Simulation summary

compound	case	method	remark	result
amorphous phase of In-Ga-Zn-O with 1:1:2 cation stoichiometry	Zn atom (bonded to 4 O; 3.92 Å from the defect) at an O vacancy (charge 0; the missing O was bonded to 1 In, 1 Ga and 2 Zn; nearest metals Zn at 1.6 Å, In at 1.9 Å, Zn at 2.3 Å, Ga at 2.5 Å and Zn at 3.2 Å)	r2SCAN meta-GGA	such values missed their lab check; a learned potential made the glass; it may ionize in a larger cell; includes a lasting rearrangement of the glass	⁶⁷Zn NMR quadrupolar coupling parameter C_Q -14.0 MHz; asymmetry parameter of the nuclear quadrupole interaction 0.52
amorphous phase of In-Ga-Zn-O with 3:1:2 cation stoichiometry	Zn atom (bonded to 5 O; to 4 O without the defect; 2.20 Å from the defect) at interstitial H (charge -1; as a hydroxyl; nearest metals Zn at 2.2 Å, In at 2.5 Å, In at 2.7 Å, Ga at 3.3 Å and Ga at 3.3 Å)	r2SCAN meta-GGA	such values missed their lab check; a learned potential made the glass; the structure isn't a minimum in HSE06; it may ionize in a larger cell; metals trap two of the electrons, and in HSE06 such forms are almost never as stable as charge +1; includes a lasting rearrangement of the glass	⁶⁷Zn NMR quadrupolar coupling parameter C_Q 15.3 MHz; asymmetry parameter of the nuclear quadrupole interaction 0.42
amorphous Ga-Zn-O with Ga:Zn = 1:5	Zn atom (bonded to 5 O at 1.97 to 2.38 Å), defect-free, quenched sample 2	r2SCAN with semicore states	such values missed their lab check; a learned potential made the glass	⁶⁷Zn NMR quadrupolar coupling parameter C_Q -14.4 MHz
amorphous phase of In-Ga-Zn-O with 2:1:1 cation stoichiometry	Zn atom (neighbours O at 1.87, 1.91, 1.99 and 2.15 Å; nearest metal Ga at 3.10 Å; 1.85 Å from the defect) at an O vacancy (charge +2; the missing O was bonded to 1 In, 1 Ga and 2 Zn; nearest metals Zn at 1.9 Å, Ga at 2.0 Å, In at 2.0 Å, Zn at 2.7 Å and Zn at 3.7 Å)	LAK on r2SCAN geometries	such values missed their lab check; a learned potential made the glass; includes a lasting rearrangement of the glass; the sign means little, as η is near 1	⁶⁷Zn NMR quadrupolar coupling parameter C_Q -24.2 MHz; asymmetry parameter of the nuclear quadrupole interaction 0.90
amorphous phase of In-Ga-Zn-O with 2:1:3 cation stoichiometry	Zn atom (bonded to 5 O; 3.68 Å from the defect) at an O vacancy (charge +2; the missing O was bonded to 1 In, 1 Ga and 2 Zn; nearest metals Zn at 2.1 Å, Zn at 2.2 Å, In at 2.4 Å, Ga at 2.5 Å and In at 3.0 Å)	LAK on r2SCAN geometries	such values missed their lab check; a learned potential made the glass	⁶⁷Zn NMR quadrupolar coupling parameter C_Q 14.6 MHz
amorphous InGaZnO₄	Zn atom (bonded to 4 O; to 5 O without the defect; 2.38 Å from the defect) at an O vacancy (charge +2; the missing O was bonded to 2 In, 1 Ga and 1 Zn; nearest metals Ga at 2.2 Å, Zn at 2.4 Å, In at 2.4 Å, In at 3.0 Å and Zn at 3.4 Å)	r2SCAN meta-GGA	such values missed their lab check; a learned potential made the glass	⁶⁷Zn NMR quadrupolar coupling parameter C_Q -20.0 MHz; asymmetry parameter of the nuclear quadrupole interaction 0.87
amorphous In-Zn-O with In:Zn = 1:5	Zn atom (bonded to 4 O; 2.51 Å from the defect) at interstitial H (charge -1; as a hydroxyl; nearest metals Zn at 2.4 Å, Zn at 2.5 Å, Zn at 2.5 Å, Zn at 2.5 Å and Zn at 2.6 Å)	LAK on r2SCAN geometries	such values missed their lab check; a learned potential made the glass; it may ionize in a larger cell; metals trap two of the electrons, and in HSE06 such forms are almost never as stable as charge +1	⁶⁷Zn NMR quadrupolar coupling parameter C_Q -22.7 MHz
amorphous phase of In-Ga-Zn-O with 1:3:6 cation stoichiometry	Zn atom (bonded to 4 O; 3.35 Å from the defect) at an O vacancy (charge +2; the missing O was bonded to 1 Ga and 3 Zn; nearest metals Zn at 2.1 Å, Zn at 2.4 Å, Ga at 2.5 Å, Ga at 2.9 Å and Zn at 3.2 Å)	LAK on r2SCAN geometries	such values missed their lab check; a learned potential made the glass; the structure isn't a minimum in HSE06; includes a lasting rearrangement of the glass	⁶⁷Zn NMR quadrupolar coupling parameter C_Q 29.6 MHz
amorphous phase of In-Ga-Zn-O with 5:1:6 cation stoichiometry	Zn atom (bonded to 5 O; 2.47 Å from the defect) at an O vacancy holding two H (charge +2; as one H on metal and a hydroxyl; the missing O was bonded to 2 In and 1 Ga; nearest metals Ga at 1.7 Å, In at 2.1 Å, Zn at 3.2 Å, In at 3.3 Å and Zn at 3.4 Å)	r2SCAN meta-GGA	such values missed their lab check; a learned potential made the glass	⁶⁷Zn NMR quadrupolar coupling parameter C_Q -21.9 MHz; asymmetry parameter of the nuclear quadrupole interaction 0.43
amorphous In-Zn-O with In:Zn = 1:3	Zn atom (bonded to 4 O; 3.96 Å from the defect) at an O vacancy holding one H (charge +1; as H on metal; the missing O was bonded to 1 In and 3 Zn; nearest metals Zn at 2.0 Å, Zn at 2.0 Å, In at 2.4 Å, Zn at 2.4 Å and Zn at 3.2 Å)	HSE06 on r2SCAN geometries	such values missed their lab check; a learned potential made the glass	⁶⁷Zn NMR quadrupolar coupling parameter C_Q 21.9 MHz
amorphous phase of In-Ga-Zn-O with 2:2:1 cation stoichiometry	Zn atom (with a share of the trapped electrons; neighbours O at 2.02, 2.09 and 2.22 Å; nearest metal Zn at 2.50 Å; 5.04 Å from the defect) at interstitial H (charge -1; as a hydroxyl; nearest metals Ga at 2.4 Å, Zn at 2.6 Å, Zn at 2.6 Å, In at 2.8 Å and Ga at 2.9 Å)	r2SCAN meta-GGA	such values missed their lab check; a learned potential made the glass; it may ionize in a larger cell; metals trap two of the electrons, and in HSE06 such forms are almost never as stable as charge +1	⁶⁷Zn NMR quadrupolar coupling parameter C_Q 30.2 MHz; asymmetry parameter of the nuclear quadrupole interaction 0.25
amorphous phase of In-Ga-Zn-O with 4:2:3 cation stoichiometry	Zn atom (bonded to 4 O; 3.49 Å from the defect) at interstitial H (charge +1; as a hydroxyl; nearest metals Ga at 2.4 Å, In at 2.7 Å, Ga at 2.8 Å, In at 2.8 Å and In at 2.8 Å)	r2SCAN meta-GGA	such values missed their lab check; a learned potential made the glass	⁶⁷Zn NMR quadrupolar coupling parameter C_Q 24.0 MHz; asymmetry parameter of the nuclear quadrupole interaction 0.57
amorphous phase of In-Ga-Zn-O with 1:2:1 cation stoichiometry	Zn atom (bonded to 3 O; to 4 O without the defect; 1.56 Å from the defect) at an O vacancy (charge 0; the missing O was bonded to 1 Ga and 3 Zn; nearest metals Zn at 1.5 Å, Zn at 1.6 Å, Zn at 1.6 Å, Ga at 2.7 Å and In at 3.5 Å)	r2SCAN meta-GGA	such values missed their lab check; a learned potential made the glass	⁶⁷Zn NMR quadrupolar coupling parameter C_Q 23.3 MHz; asymmetry parameter of the nuclear quadrupole interaction 0.22
amorphous In-Ga-Zn oxide (In:Ga:Zn = 1:4:1)	Zn atom (bonded to 4 O at 1.92 to 2.29 Å), defect-free, quenched sample 1	r2SCAN with semicore states	such values missed their lab check; a learned potential made the glass	⁶⁷Zn NMR quadrupolar coupling parameter C_Q 34.8 MHz
amorphous phase of In-Ga-Zn-O with 1:1:4 cation stoichiometry	Zn atom (bonded to 4 O; to 3 O without the defect; 3.13 Å from the defect) at an O vacancy holding two H (charge +2; as one H on metal and a hydroxyl; the missing O was bonded to 1 In and 3 Zn; nearest metals Zn at 1.9 Å, Zn at 2.0 Å, Zn at 2.4 Å, In at 2.6 Å and Ga at 3.1 Å)	HSE06 on r2SCAN geometries	such values missed their lab check; a learned potential made the glass	⁶⁷Zn NMR quadrupolar coupling parameter C_Q 31.5 MHz
amorphous Ga-Zn oxide (Ga:Zn = 1:2)	Zn atom (bonded to 4 O; 2.91 Å from the defect) at an O vacancy holding one H (charge -1; as H on metal; the missing O was bonded to 2 Ga and 2 Zn; nearest metals Ga at 1.8 Å, Zn at 2.6 Å, Zn at 2.8 Å, Zn at 3.3 Å and Zn at 3.4 Å)	r2SCAN meta-GGA	such values missed their lab check; a learned potential made the glass; metals trap two of the electrons, and in HSE06 such forms are almost never as stable as charge +1; includes a lasting rearrangement of the glass	⁶⁷Zn NMR quadrupolar coupling parameter C_Q 22.2 MHz; asymmetry parameter of the nuclear quadrupole interaction 0.55
amorphous phase of In-Ga-Zn-O with 1:3:2 cation stoichiometry	Zn atom (bonded to 4 O; 3.35 Å from the defect) at interstitial H (charge -1; as H on metal; nearest metals Ga at 1.5 Å, Zn at 2.6 Å, Ga at 3.0 Å, Ga at 3.0 Å and Ga at 3.1 Å)	r2SCAN meta-GGA	such values missed their lab check; a learned potential made the glass; usually not the lowest form at this charge	⁶⁷Zn NMR quadrupolar coupling parameter C_Q 21.4 MHz; asymmetry parameter of the nuclear quadrupole interaction 0.79
amorphous Ga-Zn-O with Ga:Zn = 1:1	Zn atom (bonded to 4 O at 1.89 to 2.05 Å) (the higher in coupling of 2 such), defect-free, quenched sample 1	HSE06 on r2SCAN geometries	such values missed their lab check; a learned potential made the glass	⁶⁷Zn NMR quadrupolar coupling parameter C_Q 24.1 MHz
amorphous In-Ga-Zn oxide (In:Ga:Zn = 2:1:2)	Zn atom (bonded to 5 O at 1.95 to 2.31 Å), defect-free, quenched sample 2	r2SCAN with semicore states	such values missed their lab check; a learned potential made the glass	⁶⁷Zn NMR quadrupolar coupling parameter C_Q -21.1 MHz
amorphous In-Zn-O with In:Zn = 5:1	Zn atom (neighbours O at 1.95, 1.98, 2.06 and 2.17 Å; nearest metal Zn at 2.72 Å; 2.54 Å from the defect) at an O vacancy (charge +2; the missing O was bonded to 3 In and 1 Zn; nearest metals Zn at 2.5 Å, In at 2.6 Å, In at 2.7 Å, In at 2.7 Å and In at 3.0 Å)	r2SCAN meta-GGA	such values missed their lab check; a learned potential made the glass	⁶⁷Zn NMR quadrupolar coupling parameter C_Q 34.7 MHz; asymmetry parameter of the nuclear quadrupole interaction 0.79